First-principles data

## Mo2S3Se [P3m1]
GFN1-xTB (tight binding) results
remark: doubtful: it relaxed to a cell whose proportions differ from the given one's by over 8%
mean atomic volume: 18 Å^3/atom

## CuNiSeTe [R3m, #160], at 12 GPa
AM05 results
mean atomic volume: 16 Å^3/atom